Computed values

DD-PBE0 on HSE06 geometries gives the Li-B pair (Li_Mg–B_Mg) in magnesia (Fm-3m) (charge +1, spin 1/2, about Cs symmetry, nucleus: O with 5 Mg at 2.01 to 2.06 Å, 3.07 Å from the atom with the most spin, mean of 2 alike) (remark: HSE06, which gave the structure, may spread the hole too far) an isotropic ¹⁷O hyperfine coupling a of -3.26 MHz, an axial ¹⁷O hyperfine coupling b (A∥ = a + 2b) of -4.07 MHz, a quadrupole coupling eQVzz/h of ¹⁷O of 0.95 MHz and a net spin on the atom (in its Voronoi cell) of 0.022 electrons. HSE gives the vacancy-Ca pair (V_O–Ca_Hf) in monoclinic hafnia (P2_1/c) (charge +1, spin 1/2, on the O site with 3 Hf at a mean 2.08 Å, about C1 symmetry, nucleus: O with 2 Hf at 2.12 to 2.23 Å and 1 Ca at 2.26 Å, with the most spin) (remark: this charge is never the stable one) an isotropic ¹⁷O hyperfine coupling a of -44.9 MHz, an axial ¹⁷O hyperfine coupling b (A∥ = a + 2b) of -123 MHz, a quadrupole coupling eQVzz/h of ¹⁷O of -14.5 MHz, a field-gradient asymmetry η of 0.07, a net spin on the atom (in its Voronoi cell) of 0.826 electrons and a net s spin on the atom (in its PAW sphere) of 0.012 electrons. PBEsol on HSE06 geometries predicts that the Si-Nb pair (Si_Zr–Nb_Zr) in monoclinic zirconium dioxide (P2_1/c) (charge -1, spin 1, about C1 symmetry, nucleus: O with 3 Zr at 2.15 to 2.22 Å and 1 Nb at 2.30 Å, 2.3 Å from the atom with the most spin) has an isotropic ¹⁷O hyperfine coupling a of 2.08 MHz, an axial ¹⁷O hyperfine coupling b (A∥ = a + 2b) of 1.00 MHz, a quadrupole coupling eQVzz/h of ¹⁷O of -1.49 MHz and a net spin on the atom (in its Voronoi cell) of 0.043 electrons. HSE predicts that a substitutional Ni impurity at the Si site (Ni_Si) in sinoite (disilicon dinitride oxide) (charge 0, spin 2, about C1 symmetry, nucleus: O with 2 Si at 1.61 to 1.63 Å, 3.77 Å from the atom with the most spin) has an isotropic ¹⁷O hyperfine coupling a of -2.85 MHz, an axial ¹⁷O hyperfine coupling b (A∥ = a + 2b) of -1.05 MHz, a quadrupole coupling eQVzz/h of ¹⁷O of -5.26 MHz, a field-gradient asymmetry η of 0.17, a net spin on the atom (in its Voronoi cell) of 0.021 electrons and a net s spin on the atom (in its PAW sphere) of 0.002 electrons. DD-PBE0 on HSE06 geometries gives Hf on In's site next to interstitial O in bixbyite In2O3 (Ia-3) (charge 0, spin 1/2, on the In site with 6 O at a mean 2.19 Å, about C1 symmetry, nucleus: O with 3 In at 2.11 to 2.23 Å and 1 Hf at 2.16 Å, 2.49 Å from the atom with the most spin) (remark: this charge is never the stable one) an isotropic ¹⁷O hyperfine coupling a of -6.84 MHz, an axial ¹⁷O hyperfine coupling b (A∥ = a + 2b) of -4.33 MHz, a quadrupole coupling eQVzz/h of ¹⁷O of -0.97 MHz and a net spin on the atom (in its Voronoi cell) of 0.022 electrons. HSE predicts that the H-Zr pair (H_i–Zr_Al) in corundum (aluminum oxide) (charge -2, spin 1, about C3 symmetry, nucleus: O with 4 Al at 1.84 to 2.00 Å, 3.21 Å from the atom with the most spin, mean of 3 alike) has an isotropic ¹⁷O hyperfine coupling a of -9.34 MHz, an axial ¹⁷O hyperfine coupling b (A∥ = a + 2b) of -0.85 MHz, a quadrupole coupling eQVzz/h of ¹⁷O of 2.25 MHz, a field-gradient asymmetry η of 0.44, a net spin on the atom (in its Voronoi cell) of 0.026 electrons and a net s spin on the atom (in its PAW sphere) of 0.002 electrons. PBEsol on HSE06 geometries gives Al on Si's site next to interstitial H in ZrSiO4 (I41/amd) (charge +1, spin 1/2, about C1 symmetry, nucleus: O with 1 Si at 1.64 Å and 2 Zr at 2.19 to 2.32 Å, 2.79 Å from the atom with the most spin) an isotropic ¹⁷O hyperfine coupling a of -2.71 MHz, an axial ¹⁷O hyperfine coupling b (A∥ = a + 2b) of -5.36 MHz, a quadrupole coupling eQVzz/h of ¹⁷O of -2.08 MHz and a net spin on the atom (in its Voronoi cell) of 0.032 electrons. r2SCAN on HSE06 geometries gives the Al-Al pair (Al_Ge–Al_Ge) in rutile germania (charge -1, spin 1/2, about Cs symmetry, nucleus: O with 3 Ge at 1.89 to 1.90 Å, 2.66 Å from the atom with the most spin, mean of 2 alike) (remark: in a test radical the isotropic part was over 25% off the all-electron value) an isotropic ¹⁷O hyperfine coupling a of -2.96 MHz and an axial ¹⁷O hyperfine coupling b (A∥ = a + 2b) of -5.02 MHz. DD-PBE0 on HSE06 geometries gives the Y-La pair (Y_Hf–La_Zr) in HZO (Pc) (polar orthorhombic phase, Hf and Zr in alternate (001) planes, charge -1, spin 1/2, about C1 symmetry, nucleus: O with 1 Zr at 2.10 Å, 2 Hf at 2.12 to 2.28 Å and 1 La at 2.45 Å, 4.7 Å from the atom with the most spin) (remark: this charge is never the stable one) an isotropic ¹⁷O hyperfine coupling a of -2.92 MHz, an axial ¹⁷O hyperfine coupling b (A∥ = a + 2b) of -2.71 MHz, a quadrupole coupling eQVzz/h of ¹⁷O of -1.52 MHz and a net spin on the atom (in its Voronoi cell) of 0.015 electrons. r2SCAN on HSE06 geometries predicts that the vacancy-Ag pair (V_O–Ag_Zn) in wurtzite zinc(II) oxide (charge +2, spin 1/2, about Cs symmetry, nucleus: O with 4 Zn at 1.96 to 1.97 Å, 5.19 Å from the atom with the most spin) (remark: in a test radical the isotropic part was over 25% off the all-electron value) has an isotropic ¹⁷O hyperfine coupling a of -3.28 MHz and an axial ¹⁷O hyperfine coupling b (A∥ = a + 2b) of -2.89 MHz. DD-PBE0 on HSE06 geometries gives a substitutional As impurity at the Ga site (As_Ga) in monoclinic gallium(III) oxide (charge +1, spin 1/2, on the Ga site with 4 O at a mean 1.84 Å, about Cs symmetry, nucleus: O with 1 As at 1.80 Å and 2 Ga at 1.96 Å, 1.8 Å from the atom with the most spin) (remark: this charge is never the stable one) an isotropic ¹⁷O hyperfine coupling a of -160 MHz, an axial ¹⁷O hyperfine coupling b (A∥ = a + 2b) of -33.2 MHz and a net spin on the atom (in its Voronoi cell) of 0.191 electrons. DD-PBE0 on HSE06 geometries gives the H-Hf pair (H_i–Hf_Y) in cubic yttria (Ia-3) (charge -1, spin 1/2, on the Y site with 6 O at a mean 2.28 Å, about C1 symmetry, nucleus: O with 4 Y at 2.22 to 2.29 Å, 4.46 Å from the atom with the most spin) an isotropic ¹⁷O hyperfine coupling a of -14.8 MHz, an axial ¹⁷O hyperfine coupling b (A∥ = a + 2b) of -3.55 MHz, a quadrupole coupling eQVzz/h of ¹⁷O of -0.92 MHz and a net spin on the atom (in its Voronoi cell) of 0.066 electrons.